compound	symmetry	system	functional	remark	result	experimental value
Zn3Cd3S5Se	P1	on the lattice of Mg3Zn3S5Se	r²SCAN	-	hole effective mass (harmonic mean over directions) 0.427 m_0	-
cubic gallium mononitride	-	uniaxial strain ε = +1.6% along [110]	mTASK	-	hole effective mass (harmonic mean over directions) 0.389 m_0	unstrained GaN (hexagonal, P63mc): hole mass = 0.6 m_e (298 K)
C18H12P4	P-1, no. 2	3 GPa	HLE17	-	hole effective mass (harmonic mean over directions) 0.775 m_0	-
Li1 Lu1 O2	I4_1/amd, no. 141	-	r²SCAN	-	hole effective mass (harmonic mean over directions) 0.942 m_0	-
Cs2CuAuI6	I4/mmm	-	GGA-PBEsol	-	hole effective mass (harmonic mean over directions) 0.274 m_0; G_Hill 6.39 GPa; Young's modulus (Voigt–Reuss–Hill average) 16.64 GPa; elastic constant C11 26.49 GPa; elastic constant C12 13.85 GPa	-
C9H8BrNS	P-1	-	r2SCAN+D3(BJ)	doubtful	hole effective mass (harmonic mean over directions) 2.866 m_0	-
Al1 Na1 Se2	I-42d, no. 122	-	mBEEF	doubtful: it relaxed to a cell whose proportions differ from the given one's by over 8%	hole effective mass (harmonic mean over directions) 0.730 m_0	-
As3 Ga2 K2	P2_1/c, no. 14	uniaxial strain ε = +0.75% along [100]	r²SCAN	-	hole effective mass (harmonic mean over directions) 0.406 m_0; E_strain 0.326 meV atom⁻¹; uniaxial normal stress (compression negative) 0.524 GPa	-
calcium fluorotitanate	Fm-3m, no. 225	-	GGA-PBEsol	doubtful	hole effective mass (harmonic mean over directions) 4.542 m_0	-
Cd2 La3 O8 Y1	Amm2, no. 38	-	GGA-PBEsol	doubtful	hole effective mass (harmonic mean over directions) 0.755 m_0	-
As4 Ca1 Mg5	P-3m1, no. 164	+2% equibiaxial strain in (0001), other strain components zero	LDA	-	hole effective mass (harmonic mean over directions) 0.184 m_0; E_strain 7.826 meV atom⁻¹; average in-plane normal stress (+ tensile, − compressive) 2.842 GPa	-
Hf2 O8 Si1 Zr1	Pm, no. 6	at the lattice parameters of Hf2ZrTiO8	GGA-PBEsol	doubtful	hole effective mass (harmonic mean over directions) 3.158 m_0	-
C10H6Ga2F4N4	C2/m, no. 12	uniaxial strain ε = +3% along [001]	HSE06+D3(BJ)	doubtful	hole effective mass (harmonic mean over directions) 2.944 m_0	-
Al1 Fe1 La2 O6	C2/m, no. 12	+2% biaxial strain parallel to (001)	GGA-PBEsol	doubtful	hole effective mass (harmonic mean over directions) 1.708 m_0	-
MgZn6S6Se	R3m	at 1.5 GPa	r²SCAN	-	hole effective mass (harmonic mean over directions) 0.469 m_0	-
Hf1 La1 Nb1 O6	P312, no. 149	-	SCAN	doubtful	hole effective mass (harmonic mean over directions) 1.971 m_0	-